Calculated properties

With PBEsol, we obtain for Si: silicon with 2 Pt and 2 H added, in charge state −2, structure 56c6e4 an energy relative to the starting structure of 0.13 eV.